Computed values

Q: What does r2SCAN give for SrMg₂ (Imma, #74)?
A: The DOS at the Fermi level is 0.63 per eV per atom.

Task: estimate the r2SCAN result for Y₂FeIn (P4/mmm, #123).
Answer: DOS at the Fermi level 0.69 per eV per atom

Q: What does r2SCAN+rVV10 give for In₃SbS₂ (Pmn2₁, #31)?
A: The DOS at the Fermi level is 0.31 per eV per atom.

Task: estimate the r2SCAN result for FeAlB (Pmma, #51).
Answer: DOS at the Fermi level 0.33 per eV per atom